Calculated properties

Task: estimate the result of a mean-field microkinetic model on RPBE//rev-vdW-DF2 (worse than guessing on published processes) for thermal ALD of CoSi2 on Si-terminated CoSi2(111) from Co(tmeda)Cl2, then SiH4 (doses: 10 Pa for 2 s then 100 Pa for 10 s, with 5 s purges, tmeda: tetramethylethylenediamine) (remark: this model missed its lab check; growth from the precursor alone may be false; the precursor already loosens a ligand as it lands; the model has no sink for the precursor's carbon, so any that stays limits growth; some by-products' volatility is assumed; saturation is unsure, as dense layers rebuild the surface; no growth of CoSi2; that may be false, as this functional puts deposition too far uphill).
Answer: net Co GPC at 100 °C 0.086 atoms/nm² and net Si GPC at 100 °C 0.086 atoms/nm²